Simulation summary

The reaction Hf(NMe2)4 → HfC8H24N4(H2)* (in which the surface's O-H bond parts, with what it took from the surface in brackets; Hf(NMe2)4 = tetrakis(dimethylamido)hafnium) at a full inhibitor layer of (dimethylamino)trimethylsilane (bound by SiMe3(NMe2) + H* → SiC3H9* + C2H7N; 2.7 per nm²), less one molecule per cell, on amorphous WO₃ with 4.1 × 10¹⁴ OH/cm² (model of W native oxide) (supercell area of 1.46 nm²) was studied in r2SCAN+rVV10 (remark: an unconfirmed saddle; one patch of a glass that a learned potential made), where its reacting N-H distance at the transition state (shorter of two) equals 1.02 Å, its reacting N-H distance at the transition state (longer of two) equals 1.68 Å, its reacting O-H distance at the transition state (shorter of two) equals 1.04 Å and its reacting O-H distance at the transition state (longer of two) equals 2.94 Å. Within RPBE//rev-vdW-DF2, the decomposition CH₂NH* → CHNH* + H* over Si-terminated PtSi(011), indexed with b < a < c (remark: not checked against measurements) is found to have a reaction energy (each species adsorbed separately) of 0.49 eV. The reaction O-H* + Mo(C6H6)2 → O-Mo(C6H6)(C6H6·H)* on model SiOCH: methylated a-SiO₂, 2.8 Si-CH₃ nm⁻², 1.4 OH nm⁻² (supercell area of 1.45 nm²) was studied in optB88-vdW//r2SCAN+rVV10 (remark: r2SCAN+rVV10 missed its lab check on barriers; a lower path may exist; a structure isn't fully relaxed; one patch of a glass that a learned potential made; the slab may have a lower form), where its transition-state energy (relative to the separated reactants) equals 0.47 eV. 2H-MoS₂ (P63/mmc) with a substitutional P_S density of 7.7×10²⁰ cm⁻³ (2.08% of the S sublattice) (bulk layered material, ordered neutral dopants, lattice constants fixed at pristine r2SCAN+rVV10 values, SOC neglected) was studied in HSE06 on r2SCAN+rVV10 geometries (remark: not checked against measurements), where its dopant scattering potential for holes (rms matrix element times cell volume, between states 0.66 Å⁻¹ apart and 0.62 eV from the band edge) equals 130 eV Å³. Within RPBE//rev-vdW-DF2, the reaction H2* + F* → HF* + H* on Si-terminated C54-TiSi2(111) (remark: DFT didn't follow the whole path) is found to have an activation barrier from the separately adsorbed reactants of 1.30 eV. The reaction Cd* + 2 F* + 2 CH4(g) → Cd vacancy + Cd(CH3)2(g) + 2 HF(g) at a top Cd atom (originally bonded to 7 F) on CdF2(111) (1.50 nm² cell) was studied in HSE06-D3(BJ)//r2SCAN+rVV10 (remark: r2SCAN+rVV10 missed its lab check on which materials etch), where its overall reaction energy per atom removed equals 5.46 eV. Within PBEsol (partly with r2SCAN force constants) + T-matrix and Boltzmann transport, a Cu_In center in bixbyite In₂O₃ (neutral defect with 2 unpaired electrons at the In(S₆) site) (remark: the same calculation in r2SCAN missed its lab check; leaves out scattering by the defect's spin or reorientation) is found to have a lattice thermal conductivity at 300 K (1e17 defects/cm³) of 12.8 W/(m K), a lattice thermal conductivity at 300 K (1e18 defects/cm³) of 12.8 W/(m K), a lattice thermal conductivity at 300 K (1e19 defects/cm³) of 12.7 W/(m K), a lattice thermal conductivity at 300 K (1e20 defects/cm³) of 12.2 W/(m K) and a lattice thermal conductivity at 300 K (1e21 defects/cm³) of 9.77 W/(m K). the reaction Al(N(CH3)2)2(EtCp)* → Al(N(CH3)2)2* + (EtCp)* on Al/Ni-terminated NiAl(110) was studied in harmonic transition-state theory on rev-vdW-DF2 (remark: this method missed its lab check on barriers; an earlier saddle may be higher), where its log10 of the forward rate constant in s⁻¹ (200 °C) equals 7.7, its log10 of the forward rate constant in s⁻¹ (300 °C) equals 8.9, its log10 of the forward rate constant in s⁻¹ (400 °C) equals 9.7, its log10 of the backward rate constant in s⁻¹ (300 °C, per site at unit coverages) equals 7.5 and its log10 of the reaction probability per collision from the gas (300 °C) equals 0.0. Within r2SCAN with a full core hole, an O atom (neighbours Zn at 2.01 Å (which has 4 O), In at 2.15 Å (5 O), In at 2.16 Å (6 O), Zn at 2.18 Å (5 O)) in amorphous mixed oxide of indium, gallium and zinc in the atomic proportions 1:1:4 (pristine, quenched model 2, 1 eV broadening, energies calibrated against the measured ZnO peak) (remark: not checked against measurements; a learned potential made the glass) is found to have a peak cross-section of the O K-edge absorption (1st of 4 peaks) of 0.85 Mb, a peak cross-section of the O K-edge absorption (2nd of 4 peaks) of 0.77 Mb, a peak cross-section of the O K-edge absorption (3rd of 4 peaks) of 0.63 Mb and a peak cross-section of the O K-edge absorption (4th of 4 peaks) of 0.38 Mb. Within HSE06-D3(BJ)//r2SCAN+rVV10, the reaction O-H* + CoCp2 → O-Co(C5H5)* + CpH (CoCp2 = bis(cyclopentadienyl)cobalt) on Cu₂O(100) with bridging OH at an areal density of 5.6/nm², standing in for copper's native oxide (supercell area of 1.43 nm²) (remark: r2SCAN+rVV10 missed its lab check on barriers; a spin crossing wasn't calculated; its electronic state is in doubt) is found to have an activation barrier (from the adsorbed state) of 1.39 eV and a transition-state energy (relative to the separated reactants) of 0.55 eV. Within ωB97M-V//ωB97X-D3(BJ), the reaction CoCl(CO)₃⁺(g) → Co(CO)₃⁺(g) + Cl(g) (remark: not checked against measurements; a ground state's spin is unsure) is found to have a dissociation energy at 0 K of 2.26 eV. Within rev-vdW-DF2, the reaction Ru(Me-amd)2* + H* → Ru(Me-amd)* + HMe-amd* on Ru(0001) (HMe-amd: N,N'-dimethylacetamidine, Me-amd: N,N'-dimethylacetamidinate) (remark: this method missed its lab check; the path may rise further; a much lower path may exist; only an estimate, as no saddle converged) is found to have an activation barrier from the separately adsorbed reactants of 1.43 eV. An O atom (bonded to 1 In and 2 Ga; 3.40 Å from the defect) at interstitial H (charge +1; as a hydroxyl; nearest metals Ga at 2.4 Å, Ga at 2.7 Å, Zn at 2.7 Å, Ga at 2.8 Å and Ga at 3.2 Å) in amorphous InGaZnO4 was studied in HSE06 on r2SCAN geometries (remark: such values missed their lab check; a learned potential made the glass; includes a lasting rearrangement of the glass), where its quadrupole coupling C_Q of ¹⁷O equals 5.31 MHz. Within rev-vdW-DF2, an ordered monolayer of the phosphonic acid C2H7O3P (R-PO(OH)2 → RPO3H* + ½ H2, R = ethyl) on bare Cu(100) substrate (surface density 5.26 molecules per nm², 2 in each cell) (remark: a proton has passed between the heads, so the equation gives their average form) is found to have a mean number of bonds to the surface of 2.5 per molecule and a mean bond length from the molecule's O to the surface's Cu of 2.03 Å. W migration by the vacancy mechanism in Ti2N [P42/mnm] (on Ti's site, paired with a vacancy of Ti) was studied in optB86b-vdW on r2SCAN geometries (remark: not checked against measurements; activation energies built on it missed their lab check), where its migration barrier (in all three dimensions) equals 3.47 eV and its top of the highest hop in which the guest moves (above the lowest guest-vacancy pair) equals 3.47 eV. Within HSE06, a Cu_Si center in zinc-blende SiGe (an ordered alloy, charge -2, spin 1/2, about Cs symmetry, nucleus: Si with 4 Ge at 2.41 Å, 2.41 Å from the atom with the most spin, mean of 2 alike) is found to have a net spin on the atom (in its Voronoi cell) of 0.033 electrons, a net s spin on the atom (in its PAW sphere) of 0.002 electrons, a net p spin on the atom (in its PAW sphere) of 0.008 electrons and a net d spin on the atom (in its PAW sphere) of 0.002 electrons.